Simulation summary

| compound | space group | system | functional | remark | result |
|---|---|---|---|---|---|
| monoclinic hafnia | - | Nb–S defect pair (NbHf–SO), charge 0, spin 1/2, on the O site with 3 Hf at a mean 2.08 Å, about C1 symmetry, nucleus: O with 1 Nb at 2.11 Å and 3 Hf at 2.15 to 2.24 Å, 2.11 Å from the atom with the most spin, the lower in isotropic coupling's size of 2 such | DFT-HSE06 | - | isotropic ¹⁷O hyperfine coupling a -0.46 MHz; axial ¹⁷O hyperfine coupling b (A∥ = a + 2b) -3.00 MHz; quadrupole coupling eQVzz/h of ¹⁷O 0.99 MHz; field-gradient asymmetry η 0.42; net spin on the atom (in its Voronoi cell) 0.021 electrons; net p spin on the atom (in its PAW sphere) 0.003 electrons |
| osmium monosilicide (OsSi) | Pm-3m | freestanding 1.46 nm (110) film, number of atomic layers: 7, T: 300 K, transport axis: [001] | DFT-r2SCAN | not checked against measurements | ballistic conductance per width (Fermi level shifted by -0.2 eV) 12.8 G₀/nm; ballistic conductance per width (Fermi level shifted by -0.1 eV) 12.5 G₀/nm; ballistic conductance per width (Fermi level shifted by +0.1 eV) 10.1 G₀/nm; ballistic conductance per width (Fermi level shifted by +0.2 eV) 10.0 G₀/nm |
| tantalum (Ta) | Im-3m | cadmium impurity atoms dissolved | RPBE on r2SCAN geometries | the same calculation in r2SCAN missed its lab check on differences between solutes | equilibrium activation energy of diffusion by vacancies, from its most stable site 3.55 eV |
| surface reaction CHCHCHCHCH(ads) + O(ads) → CHCHCCHCH(ads) + OH(ads) on Rh(100) | - | - | rev-vdW-DF2 | this method missed its lab check | activation barrier from the separately adsorbed reactants 1.28 eV |
| reaction Ni(acac)2* → Ni(CH3C(O)CHC(CH2)O)(acac)* + H* on Al-terminated Ni2Al3(10-11) | - | acac: acetylacetonate | rev-vdW-DF2 | - | C-H distance in the transition state (breaking bond) 1.65 Å; magnitude of the transition state's imaginary frequency (rigid slab) 921 cm-1; net Bader charge on the adsorbate in the transition state -5.35 e; zero-point correction to the forward barrier -0.17 eV |
| gas-phase reaction ZnCl2 + (CH3)3CNH2 → Zn((CH3)3CNH)Cl + HCl | - | - | collision-limit rate theory on PW6B95-D3(BJ)//ωB97X-D3(BJ) | the same calculation in ωB97M-V missed its lab check on rates; no saddle was found, and the real rate may be far lower | log10 of an upper bound on the rate constant in cm³ molecule⁻¹ s⁻¹ (100 °C, high-pressure limit) -23.6; log10 of an upper bound on the rate constant in cm³ molecule⁻¹ s⁻¹ (200 °C, high-pressure limit) -20.6; log10 of an upper bound on the rate constant in cm³ molecule⁻¹ s⁻¹ (300 °C, high-pressure limit) -18.6; log10 of an upper bound on the rate constant in cm³ molecule⁻¹ s⁻¹ (400 °C, high-pressure limit) -17.2 |
| wurtzite-phase GaN in which phosphorus occupies 8.33% of the anion positions | - | Ga48P4N44 supercell, zero stress | DFT-PBEsol | the same calculation in r2SCAN+rVV10 missed its lab check | optical permittivity perpendicular to c 6.40; optical permittivity along c 6.74 |
| the aqueous cleavage of the Y-O bond of YCl2(H2O)-OY(OH)2(H2O) (a cluster model of Y2O3) by OH⁻ | - | 3 further explicit waters, etchant at 1 mol/L, hydrolysis | ωB97M-V/C-PCM//B3LYP-D4 | this method missed its lab check; includes the metal's uptake of water; the metal may hold too few waters; forms with a further bridge, which can be much lower, were left out | Gibbs energy of the reactant complex relative to the separated reactants (25 °C) -194.8 kJ/mol; Gibbs energy of the transition state relative to the separated reactants (Y-O breaks, 25 °C) -143.6 kJ/mol; Gibbs energy of the product complex relative to the separated reactants (25 °C) -173.8 kJ/mol |
| amorphous indium-zinc oxide (2:1 In:Zn) | - | O atom (bonded to 2 In and 2 Zn; 3.94 Å from the defect) at interstitial H (charge +1; as a hydroxyl; nearest metals In at 2.5 Å, In at 2.6 Å, Zn at 2.7 Å, In at 2.8 Å and Zn at 2.9 Å) | DFT-r2SCAN | not checked against measurements; a learned potential made the glass; without the cell's charged background, about 0.2 eV higher per unit of positive charge; with the core hole its sign may differ | initial-state O 1s binding-energy shift (relative to its element's mean in the defect-free film) 0.35 eV; initial-state O 1s binding-energy shift (relative to the same atom without the defect) 0.05 eV |
| Ge(111), with one Cl on each top Ge atom, after adsorbing 3.2 Cl per nm² | - | reaction HCl(g) → Cl(surface) + 1/2 H2(g), 1.25 nm² cell | rev-vdW-DF2//r2SCAN+rVV10 | r2SCAN+rVV10 missed its lab check on metals; a rebuilt layer, which a real surface needn't reach | mean reaction energy (from zero up to this coverage) 0.02 eV |
| 4H-SiC(000-1) surface with each topmost C atom terminated by one H atom | - | etch step (*Si)3CH + CH3(g) → (*Si)3C• + CH4(g) (CH3• taking H), cell area 0.98 nm² | HSE06-D3(BJ)//r2SCAN+rVV10 | on the hexagonally stacked one of this polytype's two terraces | theoretical gap of the thin slab with its surface states (before the step) 3.52 eV; highest occupied level of the slab (before the step, relative to vacuum) -4.45 eV; lowest unoccupied level of the slab (before the step, relative to vacuum) -0.93 eV; theoretical gap of the thin slab with its surface states (at the transition state) 2.24 eV; theoretical gap of the thin slab with its surface states (after the step, with any gaseous product gone) 1.85 eV; highest occupied level of the slab (after the step, with any gaseous product gone, relative to vacuum) -4.57 eV |
| gaseous SbHBr | - | name: bromohydridoantimony | binary-encounter-Bethe (BEB) theory on G0W0 levels//ωB97X-D3(BJ) | not checked against measurements | total electron-impact ionization cross section at 10 eV 0.248 Å²; total electron-impact ionization cross section at 12 eV 1.09 Å²; total electron-impact ionization cross section at 15 eV 3.04 Å²; total electron-impact ionization cross section at 20 eV 5.60 Å²; total electron-impact ionization cross section at 30 eV 8.48 Å²; total electron-impact ionization cross section at 50 eV 9.97 Å² |